Formula & Case & Theory & Remark & Adsorption energy before reaction (negative if bound) [eV] & Reaction energy (from the separated reactants to the separated products) [eV] & Reaction energy (from the separated reactants to the adsorbed products, before desorption) [eV] & Desorption energy of the gaseous product [eV] \\
\hline
Ge(100)-(2×1)-H with singly H-terminated dimer atoms & reaction Ge-H* + Hf(NMe2)4 → Ge-Hf(NMe2)3* + HNMe2 (ligand exchange on a hydrogen-ended surface), 1.28 nm² surface cell & r2SCAN+rVV10 & not checked against measurements & -0.69 & -0.49 & -0.89 & 0.40 \\